r2SCAN meta-GGA predicts that the (100) surface of Bi25VO40 (C2) has a surface energy γ of 0.55 J/m^2. HSE06 hybrid DFT gives ordered Ge0.125Si0.875 (P6_3mc) a theoretical minimum vertical gap between the valence and conduction bands of 0.77 eV and a bandgap calculated with spin–orbit coupling (SOC) of 0.74 eV. r2SCAN meta-GGA gives the (0001) surface of Li6Zn2P (P-3m1) (remark: on the first side of (0001), next to Li and Zn) a dissociative adsorption barrier of gas-phase N2 (r2SCAN) of 0.20 eV, an energy barrier for N2 dissociation from the molecularly adsorbed state (r²SCAN) of 0.78 eV, a transition-state (TS) energy for N2 splitting at the r2SCAN level of 0.20 eV and an adsorption energy ΔE_ads of N2 dissociated into neighboring fragments, calculated with r2SCAN of -0.78 eV. DFT (PBEsol) predicts that GeO4W (P2_1/c) has a magnetization M of 0.00 μB per atom.